| Compound | System | Theory | Remark | Result |
|---|---|---|---|---|
| gas-phase dissociative electron attachment e⁻ + LaCl3(NHMe2) → LaCl2(NHMe2) + Cl⁻ | - | B2GP-PLYP-D3(BJ)//ωB97X-D3(BJ) | not checked against measurements | thermochemical reaction threshold ΔE(0 K) 2.19 eV |
| wurtzite GaN with 6.25% Zn on the cation sublattice compensated by V_N on 2.08% of N sites | zero stress, single Ga45Zn3N47 SQS, monodomain state | r2SCAN+rVV10 | this method missed its lab check | piezoelectric modulus d33 3.0 pm/V; piezoelectric modulus d31 -1.5 pm/V; piezoelectric modulus d15 -3.5 pm/V; clamped-film piezoelectric coefficient d33,f along c 2.20 pm/V |
| gas-phase dissociation TiMeCl → TiCl + CH3 | - | B2GP-PLYP-D3(BJ)//ωB97X-D3(BJ) | not checked against measurements | bond strength (BDE, 0 K) 2.70 eV |
| diamond cubic Si | substitutional scandium atom, μ_tot(q = +1) = 0 μB, μ_tot(q = 0) = 1 μB, q = +1 in a metastable atomic configuration | hybrid DFT (HSE06) | a lower electronic state was found; one charge would lose its carrier to a band; one vibration describes it poorly; such values missed their lab check | Huang-Rhys parameter for charge state +1, from the relaxed geometry of charge state 0 15; 1D effective phonon energy ħΩ, charge +1, +1/0 CCD 13 meV; Huang-Rhys parameter for charge state 0, from the relaxed geometry of charge state +1 20; 1D effective phonon energy ħΩ, charge 0, +1/0 CCD 11 meV; emission FWHM at 0 K for electron capture in charge state +1 0.07 eV |
| aqueous-phase conversion of [TaOF3(OH)(H2O)]⁻ to [TaOF3(OH)2]²⁻ with release of H⁺ | - | PBE0-D3(BJ)/SMD//B3LYP-D4 with 12 explicit outer waters | the same calculation in ωB97M-V/SMD missed its lab check; the method's mean absolute error on like measurements is 2.2 log units | dissociation constant (pKa, 25 °C) 7.4 |
| perovskite modification of GdScO3 | (001) film, -1% epitaxial strain, P21/m structure, pseudocubic cell with a ≤ b | DFT-PBEsol | not checked against measurements | lattice parameter a 3.900 Å; unit-cell dimension b 3.900 Å; c-axis length 3.976 Å; Vf.u. 60.39 Å3; average bond angle at the anions bridging octahedra 141.1 °; maximum angular distortion of the unit cell from 90° 2.9 ° |
| the reaction MoCl* → Mo* + Cl* on Mo/Si-terminated tetragonal MoSi2(110) | - | rev-vdW-DF2 | - | d(Mo–Cl) at the transition state for the bond being cleaved 3.49 Å; transition-state imaginary-mode wavenumber with immobile slab atoms, sign dropped 25 cm^-1; net Bader charge on the adsorbate in the activated complex -0.64 e; zero-point energy contribution to the forward activation barrier -0.01 eV |
| plasma-free ALD of Rh on Rh(111) (step 1: Rh(C5H5)(CO)2, step 2: O2, step 3: NH3) | doses: 10 Pa for 2 s then 100 Pa for 10 s then 100 Pa for 10 s, with 5 s purges | a mean-field microkinetic model on optB88-vdW//rev-vdW-DF2 (worse than guessing on published processes) | this model missed its lab check; the model has no sink for the precursor's carbon, so any that stays limits growth; self-limited growth | net Rh growth per cycle at 200 °C 11 atoms/nm²; net Rh growth per cycle at 300 °C 7.1 atoms/nm²; net Rh growth per cycle at 400 °C 4.4 atoms/nm² |
| the reaction dmap* → CH3N(CH2)CH2CH(CH3)O* + H* on Ni(111) | dmap: 1-dimethylamino-2-propoxide | rev-vdW-DF2 | this method missed its lab check | activation energy from the adsorbed reactant 0.88 eV |
| NHCHCHNH adsorbed on Al/Ni-terminated NiAl(110) | - | rev-vdW-DF2 | - | change in zero-point vibrational energy (ZPVE) upon adsorption 0.05 eV; sum of net atomic Bader charges over the adsorbate -1.66 e; ΔΦ upon adsorption (1 adsorbate per 0.94 nm²) -1.02 eV; highest harmonic vibrational frequency of the adsorbate 3352 cm^-1 |
| (0001)-oriented α-Al2O3 with its surface hydroxylated to 15.3 bridging OH per nm² | O atom (in C2F3O2; bonded to C, and to Al of the surface) of the adsorbed product of the step OH* + CF3COOH → O2CCF3* + H2O, coverage 0.73 × 10¹⁴ cm⁻² | HSE06 ΔSCF on r2SCAN+rVV10 geometries | its lab check passed, but had no case like this; the product may have lower forms | O 1s core-level binding energy (CLBE, from the surface's pre-adsorption vacuum level, aligned to one measured peak) 536.68 eV; O 1s relative binding energy (substrate line set to zero) 2.53 eV |
| delta-NbNi3 | r2SCAN-relaxed structure, a < c < b | PBEsol + Boltzmann transport with a constant mean free path | not checked against measurements | transverse ordinary magnetoresistance Δρ/ρ0 (three-axis mean, B × mean free path = 100 T·nm) 0.98 %; transverse ordinary magnetoresistance Δρ/ρ0 (three-axis mean, B × mean free path = 1000 T·nm) 33 %; ordinary (orbital) longitudinal magnetoresistance averaged over three axes at a field–mean-free-path product of 100 T nm 0.42 %; ordinary (orbital) longitudinal magnetoresistance averaged over three axes at a field–mean-free-path product of 1000 T nm 11 % |
| amorphous multicomponent oxide with In, Ga and Zn cations in a mole ratio of 1:3:2 | O atom (bonded to 3 Ga at 1.82 to 2.03 Å), pristine, quenched model 7 | r2SCAN with semicore states | such values missed their lab check; a learned potential made the glass | nuclear quadrupole coupling constant C_Q of ¹⁷O 5.52 MHz |
| AbA CaC AcA CbC stacking polytype of 4-layer WSe2 | stacking listed bottom to top, anions in uppercase | HSE06 on r2SCAN+rVV10 geometries | not checked against measurements | CBM weight on layer 1 from the bottom 11 %; CBM weight on layer 2 from the bottom 39 %; CBM weight on layer 3 from the bottom 39 %; CBM weight on layer 4 from the bottom 11 % |
| pristine W(110) compared with an amorphous Si3N4 surface carrying 4.3 NH2 and 4.3 NH groups per nm² | initial uptake of HfCl4 after the inhibitor 1,3-dimethylimidazol-2-ylidene (100 Pa; a full layer wherever it stays), at 10 Pa precursor | transition-state theory on rev-vdW-DF2//r2SCAN+rVV10 (no better than guessing on published processes) | this method missed its lab check on sticking probabilities; first steps on ideal surfaces, not a film's selectivity; one patch of a glass that a learned potential made; the limits are for a further step that takes 1 s or no time; the slab has a lower form; this approach missed its lab check on selectivity; uptake on Si3N4 may be too high; uptake on W(110) is rough | minimum log10 ratio of the uptake rate on W(110) to that on Si3N4 at 150 °C -16.3; minimum log10 ratio of the uptake rate on W(110) to that on Si3N4 at 250 °C -16.6; minimum log10 ratio of the uptake rate on W(110) to that on Si3N4 at 350 °C -16.8; upper end of the range of log10(rate on W(110) / rate on Si3N4) for uptake at 150 °C -7.5; upper end of the range of log10(rate on W(110) / rate on Si3N4) for uptake at 250 °C -7.0; upper end of the range of log10(rate on W(110) / rate on Si3N4) for uptake at 350 °C -6.5 |
| amorphous gallium-zinc oxide (1:2 Ga:Zn) | O atom (bonded to 4 Zn; 2.93 Å from the defect) at interstitial H (charge -1; as a hydroxyl; nearest metals Zn at 2.4 Å, Ga at 2.4 Å, Zn at 2.4 Å, Zn at 2.7 Å and Zn at 2.7 Å) | HSE06 on r2SCAN geometries | such values missed their lab check; a learned potential made the glass; metals trap two of the electrons, and in HSE06 such forms are almost never as stable as charge +1; the sign means little, as η is near 1 | nuclear quadrupole coupling constant C_Q of ¹⁷O -1.69 MHz |
| amorphous indium-gallium oxide (3:1 In:Ga) | O atom (neighbours In at 2.18 Å (which has 5 O), In at 2.20 Å (6 O), In at 2.22 Å (5 O), In at 2.40 Å (6 O); 2.4 Å from the defect) at an O vacancy holding one H (charge +1; as H on metal; the missing O was bonded to 4 In; nearest metals In at 2.0 Å, In at 2.4 Å, In at 2.5 Å, In at 2.6 Å and In at 3.2 Å) | HSE06 ΔSCF on r2SCAN geometries | not checked against measurements; a learned potential made the glass; without the cell's charged background, about 0.2 eV higher per unit of positive charge | O 1s XPS binding energy shift vs. the mean over O atoms in the defect-free film -0.11 eV |
| vapor-phase conversion of ScBr3 and SiH2Cl2 into ScBr2Cl and SiH2BrCl by exchange of ligands | - | PBE0-D3(BJ)//ωB97X-D3(BJ) | not checked against measurements; the saddle lies below the separated products | enthalpy barrier at 298 K with respect to the free reactants on the singlet potential energy surface 4.1 kJ/mol |
| P at the Rh/TiN coincidence phase boundary with (111) planes facing each other and Ti-terminated TiN | one impurity atom per 1.00 nm², near-coincidence match of 16:13 surface cells, in-plane rotation 13.9°, misfit accommodated by straining TiN -0.4% and -0.4% | DFT-PBEsol | the same calculation in r2SCAN missed its lab check; an idealized interface, with no sites tried inside the TiN; the conductor would break within itself first | change in Griffith work of interfacial separation per solute atom (Rice-Wang, negative if embrittling), solute on the TiN fracture surface -0.98 eV |
| a-InGaZnO4 (cooling rate 3 K/ps) | O atom (neighbours Ga at 1.86 Å (which has 5 O), Zn at 1.88 Å (5 O), In at 2.10 Å (6 O), Zn at 2.15 Å (5 O)), non-defective cell, melt-quench realization 3, spectrum broadened by 1 eV, photon energies calibrated using the experimental ZnO peak | r2SCAN with a full core hole | not checked against measurements; a learned potential made the glass | oxygen K-edge photoabsorption cross section at peak 1 of 3 0.90 Mb; O K-edge absorption cross section at the 2nd of 3 peaks 0.81 Mb; O K-edge XAS peak height (absolute cross section, 3rd of 3 peaks) 0.98 Mb |
| amorphous multicomponent oxide with In, Ga and Zn cations in a mole ratio of 1:2:1 | O atom (neighbours Ga at 1.83 Å (which has 3 O), Ga at 1.87 Å (4 O), Zn at 2.02 Å (4 O); 3.07 Å from the defect) at an O vacancy (charge +1; the missing O was bonded to 3 Ga; nearest metals Ga at 1.7 Å, Ga at 1.9 Å, Ga at 2.6 Å, Ga at 3.4 Å and Zn at 3.4 Å) | HSE06 on r2SCAN geometries | a learned potential made the glass; this form is never the stable one in HSE06 | local s spin magnetization inside the PAW sphere 0.004 electrons; α minus β p-electron population in the atom's PAW sphere 0.068 electrons |
| gas-phase dissociative electron attachment e⁻ + SiH2(SiMe3) → SiH(SiMe3) + H⁻ | - | PBE0-D3(BJ)//ωB97X-D3(BJ) | not checked against measurements | thermochemical reaction threshold ΔE(0 K) 2.63 eV |
| the Si-terminated fluorite NiSi2(111) / 8 C atoms per nm² / Si-terminated fluorite NiSi2(111) junction | listed from the bottom up, close-packed rows parallel, the two leads aligned | RPBE | the same calculation in r2SCAN missed its lab check; an idealized interface; a lower structure may exist | work of separation for the easiest cleavage plane 1.54 J m⁻² |
| clean W(110) surface | (cyclopentadienyl)tris(dimethylamido)hafnium adsorbed on a full inhibitor layer of aniline (bound by aniline → C6H6N* + ½ H2; 2.0 per nm²), 10 Pa gas pressure, 1.48 nm² cell | transition-state theory on optB88-vdW//r2SCAN+rVV10 | not checked against measurements; its electronic state is in doubt; with estimated vibrations | log10 θeq of the intact molecule at 250 °C, neglecting reactions -4.4 |